## amorphous 5:1:6 indium-gallium-zinc oxide, In atom (bonded to 5 O at 2.04 to 2.20 Å), melt-quench model no. 4, without defects
r2SCAN with semicore states results
remark: such values missed their lab check, which had only other elements; a learned potential made the glass
C_Q(¹¹⁵In): 162 MHz

## normal-density SiO2 continuous random network generated by bond switching, one N2 molecule, diffusion bottleneck of a single cell, in an Si10O10 ring, centered 2.62 Å from the closest atom of the guest-free glass, closest contact d(N–O) = 2.61 Å
transition-state theory on r2SCAN+rVV10 results
remark: this method missed its lab check on average over such films; the glass is a bond-switching model; uncertain by an order of magnitude or more; this model of silica is too open, and so too permeable
log10 of that cell's dilute-gas permeability in mol/(m s Pa) at 25 °C: -20.0
log10 of that cell's dilute-gas permeability in mol/(m s Pa) at 200 °C: -18.1
log10 of that cell's dilute-gas permeability in mol/(m s Pa) at 400 °C: -17.0
log10 of that cell's dilute-gas permeability in mol/(m s Pa) at 900 °C: -15.8

## amorphous In-Ga-Zn oxide (In:Ga:Zn = 4:2:3), In atom (bonded to 5 O; 3.63 Å from the defect) at interstitial H (charge +1; as a hydroxyl; nearest metals Zn at 2.4 Å, Zn at 2.5 Å, Zn at 2.6 Å, In at 2.8 Å and In at 3.6 Å)
r2SCAN meta-GGA results
remark: such values missed their lab check, which had only other elements; a learned potential made the glass; includes a lasting rearrangement of the glass
C_Q(¹¹⁵In): -127 MHz
quadrupole asymmetry parameter η: 0.74

## gas-phase reaction MoCpEt(CO)3 + NH3 → MoEt(NH2)(CO)3 + CpH
CCSD(T)//PBE0-D3(BJ) results
remark: not checked against measurements; the saddle lies below the separated products; the barrier from the reactants' complex may be much higher
one-step activation enthalpy at 298 K relative to the separated reactants: 195.1 kJ mol⁻¹

## LaPdGa6 [P4/mmm], r2SCAN-optimized geometry
r2SCAN+SOC + Boltzmann transport with a constant mean free path results
remark: not checked against measurements
three-axis average of the transverse orbital MR at a field-mean free path product of 100 T nm: 4.0 %
three-axis average of the transverse orbital MR at a field-mean free path product of 1000 T nm: 87 %
orbital Δρ/ρ (B ∥ I, three-axis average, Bℓ = 100 T nm): 1.9 %
orbital Δρ/ρ (B ∥ I, three-axis average, Bℓ = 1000 T nm): 26 %

## gas-phase dissociative ionization e⁻ + TaEtCl → TaEt + Cl⁺ + 2 e⁻
ωB97M-V//ωB97X-D3(BJ) results
remark: not checked against measurements; a ground state's spin is unsure
thermochemical threshold Eth(0 K): 18.18 eV

## a-InGaZnO4 (cooling rate 3 K/ps), O atom (bonded to 2 In and 3 Zn; to 2 In and 2 Zn without the defect; 2.48 Å from the defect) at an O vacancy holding one H (charge +1; as H on metal; the missing O was bonded to 1 In, 1 Ga and 2 Zn; nearest metals Zn at 1.7 Å, Zn at 1.8 Å, Ga at 2.1 Å, In at 3.0 Å and Zn at 3.2 Å)
HSE06 on r2SCAN geometries results
remark: such values missed their lab check; a learned potential made the glass; includes a lasting rearrangement of the glass
¹⁷O quadrupolar coupling constant C_Q: 1.93 MHz

## dissociative electron attachment to gas-phase La(SiH3)Cl2 yielding Cl⁻ and La(SiH3)Cl
PBE0-D3(BJ)//ωB97X-D3(BJ) results
remark: not checked against measurements
thermochemical threshold Eth(0 K): 1.72 eV